| Crystal | Case | Method | Remark | Peak energy of the O K-edge absorption (5th of 5 peaks) [eV] |
|---|---|---|---|---|
| low-density a-InGaZnO4 (ρ = 5.53 g/cm³) | O atom (neighbours Zn at 1.84 Å (which has 4 O), Zn at 1.87 Å (4 O), In at 2.11 Å (5 O)), sample 3, generated by quenching, no defect introduced, smeared by 1 eV, energy axis anchored to the peak position measured for ZnO | r²SCAN with a full core hole | such values missed their lab check; a learned potential made the glass | 546.7 |